DFT results

## TiIrGa intermetallic (No. 189)
r2SCAN meta-GGA results
real part of the dielectric constant at a wavelength of 633 nm: 16
imaginary dielectric function ε$_2$(633 nm): 34